DFT results

r2SCAN+rVV10//rev-vdW-DF2 predicts that the reaction Al(C2H5)(Cp)* → Al(Cp)* + C2H5* on Al/Cu-terminated θ-CuAl2(101) (remark: the same calculation in rev-vdW-DF2 missed its lab check) has an ETS − EIS, with the adsorbed reactant as initial state of 0.56 eV. RPBE//rev-vdW-DF2 predicts that Ni(CH₃N(CH₂)CH₂CH₂N(CH₃)CH₃)Cl₂* → NiCl₂* + CH₃N(CH₂)CH₂CH₂N(CH₃)CH₃* on the Al-terminated NiAl(100) surface has an ETS − EIS, with the adsorbed reactant as initial state of 0.51 eV. optB88-vdW//rev-vdW-DF2 predicts that the reaction Ni(NO)* → Ni* + NO* on Ni/Si-terminated NiSi(010) (axes b < a < c) (remark: the same calculation in rev-vdW-DF2 missed its lab check) has an ETS − EIS, with the adsorbed reactant as initial state of 0.45 eV. r2SCAN+rVV10//rev-vdW-DF2 predicts that the ligand-dissociation step Rh(acac)(CO)* → Rh(acac)* + CO* over Rh(100) (acac: acetylacetonate) (remark: the same calculation in rev-vdW-DF2 missed its lab check) has an ETS − EIS, with the adsorbed reactant as initial state of 0.44 eV. RPBE//rev-vdW-DF2 predicts that the reaction Ru(CH2CHCH2)2(cod)* → Ru(CH2CHCH2)(cod)* + CH2CHCH2* on Ru(0001) precovered with 7.5 CO per nm² (1.59 nm² cell, cod: 1,5-cyclooctadiene) (remark: the barrier may be too high, as the path starts above the reactants' lowest state; the saddle has no imaginary mode on a rigid slab; a lower path may have been missed; the saddle is mainly another motion than the bond's breaking; the reactant is unbound in this method, so this means little; the top lies below the separated reactants or products) has an ETS − EIS, with the adsorbed reactant as initial state of -0.01 eV. optB88-vdW//rev-vdW-DF2 predicts that the elementary step MoO₂Br₂* → MoOBr₂* + O* on CO-covered Mo(321) with 7.2 preadsorbed CO per nm² (slab area 1.11 × 10⁻¹⁴ cm² per cell) (remark: the same calculation in rev-vdW-DF2 missed its lab check on clean surfaces' barriers; the layer rearranges into a higher form than its reference, and a lower one may exist; it may split as it lands) has an ETS − EIS, with the adsorbed reactant as initial state of 0.65 eV. r2SCAN+rVV10//rev-vdW-DF2 predicts that H loss from SiH₃CH₃* to give SiH₂CH₃* and H* on the Si-terminated (101̄1) facet of hexagonal-phase MoSi₂ (remark: the same calculation in rev-vdW-DF2 missed its lab check) has an ETS − EIS, with the adsorbed reactant as initial state of 0.42 eV and a transition-state energy relative to the gas-phase reactant of 0.10 eV. rev-vdW-DF2 gives the dissociation of adsorbed cyclo[CH₂CHCHCHCHCH] into adsorbed C₆H₆ and H on the Ir(100) surface (remark: this method missed its lab check) an ETS − EIS, with the adsorbed reactant as initial state of 0.59 eV.